Simulation summary

crystal & system & functional & remark & ⁶⁹Ga quadrupole coupling constant [MHz] & atomic spin population (Voronoi partitioning) [electrons] \\
\hline
α-GaN & ($\mathrm{B_{Ga}}$ + $\mathrm{P_{N}}$) complex, charge +1, spin 1/2, about Cs symmetry, nucleus: Ga with 3 N at 1.92 to 1.93 Å and 1 P at 2.25 Å, 2.25 Å from the atom with the most spin, mean of 2 alike & r2SCAN on HSE06 geometries & this charge is never the stable one & 7.36 & 0.008 \\
monoclinic Ga$_{2}$O$_{3}$ & ($\mathrm{C_{O}}$ + $\mathrm{S_{O}}$) complex, charge +1, spin 1/2, on the O site with 3 Ga at a mean 1.91 Å and the O site with 3 Ga at a mean 1.91 Å, about C1 symmetry, nucleus: Ga with 5 O at 1.92 to 2.03 Å, 4.29 Å from the atom with the most spin & r2SCAN on HSE06 geometries & this charge is never the stable one & 24.7 & 0.015 \\